DFT results

When the Li(Al)-Li(Al) complex in wurtzite AlN [P6_3mc] (charge -1, spin 1/2, about C1 symmetry, nucleus: Al with 4 N at 1.85 to 1.95 Å, 1.95 Å from the atom with the most spin) is calculated with PBEsol on HSE06 geometries (remark: the ground state is unsure; the isotropic part lacks core polarization), the isotropic ²⁷Al hyperfine coupling a is -7.30 MHz and the axial ²⁷Al hyperfine coupling b (A∥ = a + 2b) is 1.74 MHz.